rev-vdW-DF2 gives the reaction Cu(CH3C(O)CHC(CH2)O)* → Cu* + CH3C(O)CHC(CH2)O* on Al-terminated θ-CuAl2(001) a TS Cu···O distance (bond cleavage) of 2.97 Å, a rigid-slab imaginary frequency at the first-order saddle point, given as a positive number of 27 1/cm, a Bader charge on the adsorbate in the transition state (net) of -2.44 e and a zero-point vibrational energy correction to the forward reaction barrier of 0.00 eV.